DFT results

Compound & Case & Method & Remark & Result \\
\hline
unpassivated TiN(100) surface & etch step Cl2(g) → 2 Cl (each on 1 Ti) (Cl2 breaking its Cl-Cl bond), A = 1.16 nm² per surface cell & RPBE//r2SCAN+rVV10 & not checked against measurements & reaction energy referenced to the separated reactants -4.28 eV \\
a-Al2O3 & reaction Al-O + CH3OH → Al-OCH3 + H-O of one molecule with one Al-O bond, for a single typical 1.81 Å bond, target Al 4-fold coordinated by O, leaving O 4-fold by Al at 105°, 106° and 109° to the bond & r2SCAN on r2SCAN+rVV10 geometries & the same calculation in r2SCAN+rVV10 missed its lab check on reaction energies; a learned potential made the glass; other bonds change too; the search is unsure in glasses with a metal; includes a lasting rearrangement of the glass & E(product) − E(empty glass) − E(free molecule) 4.68 eV \\
clean Mo(110) & reaction RuO4 → Ru* + O* + O* + O* + O*, slab cell with a surface area of 1.12 nm² & rev-vdW-DF2//r2SCAN+rVV10 & not checked against measurements & reaction energy from the separated reactants to the adsorbed products, with the surface annealed -12.92 eV \\
H-transfer step from adsorbed CH2CC to the Co(0001) surface, CH2CC* → CHCC* + H* & - & r2SCAN+rVV10//rev-vdW-DF2 & not checked against measurements & ΔE_rxn (species adsorbed separately) 0.09 eV \\
splitting of AlH(N(CH3)2)* into AlH* and N(CH3)2* on the Al/Co termination of CoAl(110) & - & r2SCAN+rVV10//rev-vdW-DF2 & this method puts whole depositions too far uphill; the slab's lower magnetic state isn't used & ΔE_rxn (species adsorbed separately) 0.79 eV \\
amorphous WO3 with 4.1 OH/nm² (model of the native oxide on W) & reaction butanal → C4H7O* + H* (by C-H scission), slab cell with a surface area of 1.46 nm² & optB88-vdW//r2SCAN+rVV10 & not checked against measurements; one patch of a glass that a learned potential made & adsorbed-product state energy with respect to the isolated reactants -0.19 eV \\
clean Cu(111) & reaction [C4H6O2]H* + RuO4 → [C4H6O2]ORuO2(OH)* at a full inhibitor layer of butanoic acid (bound by nPrCOOH → C4H7O2* + ½ H2; 6.1 per nm²), slab cell with a surface area of 1.48 nm² & optB88-vdW//r2SCAN+rVV10 & not checked against measurements & adsorbed-product state energy with respect to the isolated reactants -1.32 eV \\
amorphous SiO2 with 4.1 OH/nm² & reaction O-H* + Ru(EtCp)2 → O-Ru(EtCp)* + EtCpH (Ru(EtCp)2 = bis(ethylcyclopentadienyl)ruthenium) at a full inhibitor layer of butyl(dimethylamino)dimethylsilane (bound by SiMe2(nBu)(NMe2) + H* → SiC6H15* + C2H7N; 2.1 per nm²), less one molecule per cell,, slab cell with a surface area of 1.45 nm² & rev-vdW-DF2//r2SCAN+rVV10 & not checked against measurements; one patch of a glass that a learned potential made; the separated products may be too high; the slab has a lower form & energy of the separated products relative to the separated reactants 1.81 eV \\
reaction Al(CH3CH(CH2)CH3)2(CH2CHCH2)* → Al(CH3CH(CH2)CH3)(CH2CHCH2)* + CH3CH(CH2)CH3* on Al/Ni-terminated NiAl(110) & - & rev-vdW-DF2 & this method puts whole depositions too far uphill & ΔE_rxn (species adsorbed separately) -0.01 eV \\
reaction of adsorbed MoO(NH3)Cl4 to form adsorbed MoO(HCl)(NH2)Cl3 at the molybdenum/nitrogen-terminated (001) face of beta-phase Mo2N & - & rev-vdW-DF2 & this method puts whole depositions too far uphill & ΔE_rxn (species adsorbed separately) 1.84 eV \\
HCO_ad → CH_ad + O_ad on IrSi (011) (Si-terminated, axes b < a < c) & - & rev-vdW-DF2 & not checked against measurements & ΔE_rxn (species adsorbed separately) 1.03 eV \\
CH3CC(O)CCHCHC* + O* → CH2CC(O)CCHCHC* + OH* step on the (111) surface of Ir & - & r2SCAN+rVV10//rev-vdW-DF2 & not checked against measurements & ΔE_rxn (species adsorbed separately) 0.08 eV \\
amorphous HfO2 with 6.7 OH/nm² & reaction PH2(tBu) → C4H10P* + H* (by P-H scission, with the H going to the surface's O; PH2(tBu) = (tert-butyl)phosphine), slab cell with a surface area of 1.19 nm² & HSE06-D3(BJ)//r2SCAN+rVV10 & not checked against measurements; one patch of a glass that a learned potential made; other bonds change too & reaction energy from the separated reactants to the adsorbed products, with the surface annealed -0.44 eV \\
TiF2* → TiF* + F* on the Si/Ti-terminated C54-TiSi2(131) surface (lattice parameters a < b < c) & - & r2SCAN+rVV10//rev-vdW-DF2 & this method puts whole depositions too far uphill & ΔE_rxn (species adsorbed separately) 0.97 eV \\
silicon (100)-(2×1) with a single hydrogen on each dimer atom & etch step F2(g) → F (on a further Si and a further Si) + F (on its neighbour Si), with the surface's Si-Si parted (the first reaction of F2 near the Ge-Si dimer bond of (*Si)2(*SiH)GeH; Ge in place of the reacting Si atom), A = 1.18 nm² per surface cell & r2SCAN+rVV10 & not checked against measurements & reaction energy referenced to the separated reactants -5.96 eV \\
H-transfer step from adsorbed WHO2Cl to the W(110) surface, WHO2Cl* → WO2Cl* + H* & - & optB88-vdW//rev-vdW-DF2 & this method puts whole depositions too far uphill & ΔE_rxn (species adsorbed separately) -0.45 eV \\
H-transfer step from adsorbed CH3CH2CH2 to the Ru(0001) surface, CH3CH2CH2* → CH3CH2CH* + H* & - & RPBE//rev-vdW-DF2 & not checked against measurements & ΔE_rxn (species adsorbed separately) -0.56 eV \\
surface step AlH(CH3)2* + TaCl5* → AlH(CH3)2Cl* + TaCl4* on the aluminum-terminated (110) face of Al3Ta & - & r2SCAN+rVV10//rev-vdW-DF2 & this method puts whole depositions too far uphill; the program warned about an electronic state & ΔE_rxn (species adsorbed separately) -0.56 eV \\
reaction Ti(N(CH3)2)2Cl2* → Ti(N(CH3)2)Cl2* + N(CH3)2* on Al-terminated γ-TiAl(110) & - & RPBE//rev-vdW-DF2 & this method puts whole depositions too far uphill & ΔE_rxn (species adsorbed separately) -0.20 eV \\
decomposition of the NH adsorbate to H and N adatoms on silicon-terminated tetragonal MoSi2(112) & - & RPBE//rev-vdW-DF2 & not checked against measurements; the surface itself rearranges & ΔE_rxn (species adsorbed separately) -0.07 eV \\
reaction Rh(Me-amd)(CO)* → Rh(CO)* + Me-amd* on Al/Rh-terminated RhAl(110) & Me-amd: N,N'-dimethylacetamidinate & RPBE//rev-vdW-DF2 & this method puts whole depositions too far uphill & ΔE_rxn (species adsorbed separately) 0.03 eV \\
amorphous TiO2 with 4.1 OH/nm² & reaction O-H* + HfCl4 → O-HfCl3* + HCl at a full inhibitor layer of 3-hexyne (bound by hexyne + H* → C6H11*; 2.7 per nm²), slab cell with a surface area of 1.46 nm² & r2SCAN+rVV10 & not checked against measurements; one patch of a glass that a learned potential made & adsorbed-product state energy with respect to the isolated reactants -0.98 eV \\
the reaction CH3NCH2* → CH3NCH* + H* on Si-terminated CoSi2(111) & - & rev-vdW-DF2 & not checked against measurements & ΔE_rxn (species adsorbed separately) -0.07 eV \\
(2×1) phase of Cl-covered Si(001) & reaction SiH4(g) + Cl* → SiH3* + HCl(g) (exchange with a surface group; the two bonds swap partners) at a surface Ge atom next to Ge, lateral cell area of 2.36 nm² & rev-vdW-DF2//r2SCAN+rVV10 & not checked against measurements; other bonds change too & overall reaction energy, from separated reactants to separated products 0.19 eV; reaction energy to the adsorbed product state, referenced to the separated reactants, before desorption 0.34 eV \\